DFT results

| crystal | space group | case | theory | remark | binding energy (of the most stable configuration found, positive if they attract) [eV] |
|---|---|---|---|---|---|
| Ru | P63/mmc | O-S pair (interstitial O and S on Ru's site), 96-site supercell | PBEsol on rescaled r²SCAN geometries | not checked against measurements; the interaction reaches far, so further shells and periodic images may matter | 1.344 |
| Mo | Im-3m | Cu-B pair (Cu on Mo's site and interstitial B), 108-site supercell | PBEsol on rescaled r²SCAN geometries | not checked against measurements; the interaction reaches far, so further shells and periodic images may matter | 1.049 |